First-principles data

| Crystal | Symmetry | Case | Theory | Result |
|---|---|---|---|---|
| anticotunnite Mg$_{2}$Si | - | - | DFT-r2SCAN | phonon-limited resistivity at 300 K along the most conductive direction (r2SCAN, with any spin-orbit correction) 48.52 micro-ohm cm |
| Tm$_{2}$CdIn$_{5}$ | Pbam | - | DFT-r2SCAN | phonon-limited resistivity at 300 K along the most conductive direction (r2SCAN, with any spin-orbit correction) 13.84 micro-ohm cm |
| ScPdGa | Pnma | - | DFT-r2SCAN | phonon-limited resistivity at 300 K along the most conductive direction (r2SCAN, with any spin-orbit correction) 34.77 micro-ohm cm |
| Li$_{3}$AgGa | P2$_{1}$/m | - | DFT-r2SCAN | phonon-limited resistivity at 300 K along the most conductive direction (r2SCAN, with any spin-orbit correction) 13.28 micro-ohm cm |
| NiZnAl$_{4}$ | I4/mcm | spin-orbit: if heavy | DFT-r2SCAN | phonon-limited resistivity at 300 K along the most conductive direction (r2SCAN, with any spin-orbit correction) 14.04 micro-ohm cm; ratio of worst-direction to best-direction resistivity in r2SCAN, after any SOC correction 1.27; phonon contribution to the resistivity at 77 K from Ziman's formula with the r2SCAN functional and any spin-orbit coupling (SOC) correction 1.96 micro-ohm cm; (1/ρ)(dρ/dT) of the phonon-limited resistivity at 300 K in r2SCAN with any SOC correction 0.386 % per K; r2SCAN Drude scattering time τ of electrons at 300 K, including any SOC correction 11.9 fs; ω$_{p}$ (r2SCAN + SOC correction, if any) 5.02 eV |
| Zr$_{3}$RhN | Cmcm | - | DFT-r2SCAN | phonon-limited resistivity at 300 K along the most conductive direction (r2SCAN, with any spin-orbit correction) 31.48 micro-ohm cm |
| ScZrN$_{2}$ | R$\bar{3}$m | spin-orbit: if heavy | DFT-r2SCAN | phonon-limited resistivity at 300 K along the most conductive direction (r2SCAN, with any spin-orbit correction) 13.16 micro-ohm cm; ratio of worst-direction to best-direction resistivity in r2SCAN, after any SOC correction 1.07; Ziman resistivity ρ$_{e}$-ph at T = 77 K 0.74 micro-ohm cm; (1/ρ)(dρ/dT) of the phonon-limited resistivity at 300 K in r2SCAN with any SOC correction 0.475 % per K; r2SCAN Drude scattering time τ of electrons at 300 K, including any SOC correction 8.5 fs; ω$_{p}$ (r2SCAN + SOC correction, if any) 6.55 eV |
| Ti4NbN4 | I4/m | - | DFT-r2SCAN | phonon-limited resistivity at 300 K along the most conductive direction (r2SCAN, with any spin-orbit correction) 32.21 micro-ohm cm |
| Y$_{3}$SiSe$_{2}$ | Immm | spin-orbit: if heavy | DFT-r2SCAN | phonon-limited resistivity at 300 K along the most conductive direction (r2SCAN, with any spin-orbit correction) 17.06 micro-ohm cm; ratio of worst-direction to best-direction resistivity in r2SCAN, after any SOC correction 1.22; phonon contribution to the resistivity at 77 K from Ziman's formula with the r2SCAN functional and any spin-orbit coupling (SOC) correction 2.78 micro-ohm cm; (1/ρ)(dρ/dT) of the phonon-limited resistivity at 300 K in r2SCAN with any SOC correction 0.369 % per K; Drude relaxation time at 300 K 15.6 fs; ħω_p (r²SCAN) 4.02 eV |
| SrLa$_{4}$Ni$_{6}$In$_{11}$ | Cmmm | - | DFT-r2SCAN | phonon-limited resistivity at 300 K along the most conductive direction (r2SCAN, with any spin-orbit correction) 24.57 micro-ohm cm |
| DyNi₂Ga | Pmma | - | DFT-r2SCAN | phonon-limited resistivity at 300 K along the most conductive direction (r2SCAN, with any spin-orbit correction) 12.82 micro-ohm cm |
| β1-Cu$_{3}$Al | Fm$\bar{3}$m | - | DFT-r2SCAN | phonon-limited resistivity at 300 K along the most conductive direction (r2SCAN, with any spin-orbit correction) 4.42 micro-ohm cm |
| D022 VNi3 | I4/mmm | - | DFT-r2SCAN | phonon-limited resistivity at 300 K along the most conductive direction (r2SCAN, with any spin-orbit correction) 13.02 micro-ohm cm |
| ZrNi2Al5 | I4/mmm | - | DFT-r2SCAN | phonon-limited resistivity at 300 K along the most conductive direction (r2SCAN, with any spin-orbit correction) 11.10 micro-ohm cm |
| MgTi4N5 | I4/m | - | DFT-r2SCAN | phonon-limited resistivity at 300 K along the most conductive direction (r2SCAN, with any spin-orbit correction) 16.42 micro-ohm cm |
| ScNbRu$_{2}$ | Fm$\bar{3}$m | - | DFT-r2SCAN | phonon-limited resistivity at 300 K along the most conductive direction (r2SCAN, with any spin-orbit correction) 8.65 micro-ohm cm |
| ZrNbSi | Pnma | - | DFT-r2SCAN | phonon-limited resistivity at 300 K along the most conductive direction (r2SCAN, with any spin-orbit correction) 24.55 micro-ohm cm |
| La$_{3}$ZnO | Cmcm | spin-orbit: if heavy | DFT-r2SCAN | phonon-limited resistivity at 300 K along the most conductive direction (r2SCAN, with any spin-orbit correction) 94.38 micro-ohm cm; ratio of worst-direction to best-direction resistivity in r2SCAN, after any SOC correction 1.26; Ziman resistivity ρ$_{e}$-ph at T = 77 K 23.20 micro-ohm cm; (1/ρ)(dρ/dT) of the phonon-limited resistivity at 300 K in r2SCAN with any SOC correction 0.345 % per K; r2SCAN Drude scattering time τ of electrons at 300 K, including any SOC correction 5.4 fs; ω$_{p}$ (r2SCAN + SOC correction, if any) 2.88 eV |
| SrAg$_{2}$ | Imma | - | DFT-r2SCAN | phonon-limited resistivity at 300 K along the most conductive direction (r2SCAN, with any spin-orbit correction) 8.12 micro-ohm cm |
| Ti$_{2}$Ge | P$\bar{6}$2m | - | DFT-r2SCAN | phonon-limited resistivity at 300 K along the most conductive direction (r2SCAN, with any spin-orbit correction) 16.18 micro-ohm cm |
| NaSc2S3 | P-3m1 | spin-orbit: if heavy | DFT-r2SCAN | phonon-limited resistivity at 300 K along the most conductive direction (r2SCAN, with any spin-orbit correction) 39.83 micro-ohm cm; ratio of worst-direction to best-direction resistivity in r2SCAN, after any SOC correction 13.82; phonon contribution to the resistivity at 77 K from Ziman's formula with the r2SCAN functional and any spin-orbit coupling (SOC) correction 7.23 micro-ohm cm; phonon-limited temperature coefficient of resistivity α (300 K) 0.376 % per K; r2SCAN Drude scattering time τ of electrons at 300 K, including any SOC correction 8.7 fs; ω$_{p}$ (r2SCAN + SOC correction, if any) 3.11 eV |
| Sc$_{3}$AlN$_{2}$ | P6$_{3}$/mmc | - | DFT-r2SCAN | phonon-limited resistivity at 300 K along the most conductive direction (r2SCAN, with any spin-orbit correction) 20.96 micro-ohm cm |
| ZnIn$_{5}$S$_{8}$ | F$\bar{4}$3m | - | DFT-r2SCAN | phonon-limited resistivity at 300 K along the most conductive direction (r2SCAN, with any spin-orbit correction) 72.28 micro-ohm cm |
| Ca$_{2}$Ni$_{6}$As$_{5}$ | I4/mmm | - | DFT-r2SCAN | phonon-limited resistivity at 300 K along the most conductive direction (r2SCAN, with any spin-orbit correction) 34.57 micro-ohm cm |